Calculated properties

the Langmuir–Hinshelwood step HCOOH* + I* → HCOO* + HI* on the (321) surface of Mo precovered with 5.4 I per nm² (A = 1.11 nm²) was studied in harmonic transition-state theory on RPBE//rev-vdW-DF2 (remark: the layer rearranges into a higher form than its reference, and a lower one may exist; the path's real top is probably higher; only an estimate, as no saddle converged), where its log10 of the forward rate constant in s⁻¹ (200 °C, per site at unit coverages) equals 10.9, its log10 of the forward rate constant in s⁻¹ (300 °C, per site at unit coverages) equals 11.5, its log10 of the forward rate constant in s⁻¹ (400 °C, per site at unit coverages) equals 11.9 and its log10 of the backward rate constant in s⁻¹ (300 °C, per site at unit coverages) equals 6.6. Within binary-encounter-Bethe (BEB) theory on G0W0 levels//ωB97X-D3(BJ), gaseous InMe2(NC4H8) (name: dimethyl(pyrrolidino)indium) (remark: not checked against measurements) is found to have a total electron-impact ionization cross section at 50 eV of 24.0 Å², a total electron-impact ionization cross section at 70 eV of 25.2 Å², a total electron-impact ionization cross section at 100 eV of 24.5 Å², a total electron-impact ionization cross section at 200 eV of 19.5 Å², a total electron-impact ionization cross section at 500 eV of 11.5 Å² and a total electron-impact ionization cross section at 1000 eV of 7.02 Å². Within ωB97X-D3(BJ), the reactant complex of the gas-phase protolysis Ga(CH3O)F2 + CH3OH → Ga(CH3O)2F + HF (singlet) is found to have a H-F distance (bond that the reaction forms) of 3.40 Å and a H-F Mayer bond order (bond that the reaction forms) of 0.00. interfacial diffusion of Pd along the Ti-terminated Ir(111)–TiN(111) coincidence boundary (16:13 lattice match, 13.9° rotation, strains of 0.8% and 0.8% in TiN) was studied in r2SCAN meta-GGA (remark: this method missed its lab check; an idealized interface), where its energy of the substitutional Pd above the most stable state of Pd there equals 0.00 eV. Al(Me-amd)Cl2 adsorbed on Al/Ru-terminated RuAl(110) (Me-amd: N,N'-dimethylacetamidinate) was studied in detailed balance with unit sticking on r2SCAN+rVV10//rev-vdW-DF2 (remark: the same calculation in rev-vdW-DF2 missed its lab check on binding energies; the slab's lower magnetic state isn't used), where its log10 of the desorption rate constant in s⁻¹ (200 °C) equals -6.1, its log10 of the desorption rate constant in s⁻¹ (300 °C) equals -1.6 and its log10 of the desorption rate constant in s⁻¹ (400 °C) equals 1.5. Within r2SCAN meta-GGA, an O atom (bonded to 4 Zn; 3.83 Å from the defect) at an O vacancy holding one H (charge -1; as H on metal; the missing O was bonded to 3 Ga; nearest metals Ga at 1.5 Å, Ga at 1.9 Å, Ga at 2.0 Å, Zn at 2.5 Å and Zn at 3.4 Å) in a-GaZnO (Ga:Zn = 1:2) (remark: such values missed their lab check; a learned potential made the glass; it may ionize in a larger cell; metals trap two of the electrons, and in HSE06 such forms are almost never as stable as charge +1) is found to have a quadrupole coupling C_Q of ¹⁷O of -0.70 MHz and a field-gradient asymmetry η of 0.17. WCl₅* dissociation into WCl₄* and Cl* on the Si-terminated (112) surface of tetragonal WSi₂ with 18.5 preadsorbed W atoms per nm² (A = 1.24 nm²) was studied in harmonic transition-state theory on rev-vdW-DF2 (remark: this method missed its lab check on clean surfaces' barriers; an adsorbed state may be short-lived; it may split as it lands; the layer is metastable; the saddle is mainly another motion than the bond's breaking; may be too fast, as any rise to the separated fragments isn't counted; further bonds break past the saddle), where its log10 of the forward rate constant in s⁻¹ (200 °C) equals 11.6, its log10 of the forward rate constant in s⁻¹ (300 °C) equals 11.8 and its log10 of the forward rate constant in s⁻¹ (400 °C) equals 12.0. Within DD-PBE0 on HSE06 geometries, Li on Ga's site next to a vacancy of O in β-Ga2O3 (C2/m) (charge +2, spin 1, on the Ga site with 4 O at a mean 1.84 Å and the O site with 3 Ga at a mean 1.91 Å, about Cs symmetry, nucleus: Ga with 6 O at 1.92 to 2.06 Å, 2.02 Å from the atom with the most spin, mean of 2 alike) is found to have a net spin on the atom (in its Voronoi cell) of -0.006 electrons. the second activated complex formed as HF acts with H₃O⁺ to break the In–N bond of InCl₂(H₂O)-NHIn(OH)₂(H₂O) (a cluster mimicking InN) in aqueous solution (3 further explicit waters, etchant at 1 mol/L, its parts already together, a path on which the metal first binds the new group; at this point: In-N breaks and H transfer) was studied in ωB97M-V/SMD//B3LYP-D4, where its In-N Wiberg bond order (bond to the leaving group) equals 0.11, its intrinsic atomic orbital charge on the central In equals 1.34 e and its intrinsic atomic orbital charge on the leaving N equals -1.01 e. Within r2SCAN on r2SCAN+rVV10 geometries, the reaction Na-O + NH3 → Na-NH2 + H-O of one molecule with one Na-O bond in Na₂Si₂O₅ in the amorphous state (one 2.2 Å Na–O bond picked for a low transition state and a low product, attacked Na bonded to 3 O, leaving O bonded to 1 Si and 2 Na at 87° and 145° to the bond) (remark: not checked against measurements; a learned potential made the glass; other bonds change too; the search is unsure in glasses with a metal; includes a lasting rearrangement of the glass) is found to have an energy of the molecule beside the bond before it reacts (relative to the free gas and the empty glass) of -0.42 eV. Within PBEsol on HSE06 geometries, B on Ga's site next to Mn on Ga's site in wurtzite GaN (P63mc) (charge +2, spin 1, about Cs symmetry, nucleus: Ga with 4 N at 1.92 to 2.00 Å, 3.16 Å from the atom with the most spin, mean of 2 alike) is found to have a quadrupole coupling eQVzz/h of ⁶⁹Ga of 26.7 MHz and a net spin on the atom (in its Voronoi cell) of 0.012 electrons. An O atom (of a hydroxyl; neighbours In at 2.19 Å (which has 6 O), In at 2.20 Å (6 O), Zn at 2.27 Å (4 O); H at 0.981 Å; 0.98 Å from the defect) at interstitial H (charge +1; as a hydroxyl; nearest metals In at 2.6 Å, In at 2.6 Å, Zn at 2.8 Å, Ga at 3.0 Å and Ga at 3.0 Å) in InGaZnO₄ in a low-density amorphous state at 5.53 g/cm³ (convolved with a 1 eV broadening function, energies calibrated on the observed peak of ZnO) was studied in LAK with a full core hole on r2SCAN geometries (remark: such values missed their lab check; a learned potential made the glass), where its onset of the O K-edge absorption (where the cross-section reaches 0.25 Mb) equals 533.62 eV, its centroid of the O K-edge absorption (over 528 to 548 eV) equals 538.96 eV, its peak energy of the O K-edge absorption (1st of 2 peaks) equals 535.9 eV and its peak energy of the O K-edge absorption (2nd of 2 peaks) equals 542.0 eV.